monoclinic HfO2 in P2_1/c, pair made of Hf-site Sn and Hf-site Si (Sn_Hf–Si_Hf), charge +1, spin 1/2, about C1 symmetry, nucleus: Hf with 7 O at 2.02 to 2.31 Å, 2.14 Å from the atom with the most spin by HSE06 hybrid DFT -> net spin on the atom (in its Voronoi cell) -0.005 electrons, net d spin on the atom (in its PAW sphere) -0.005 electrons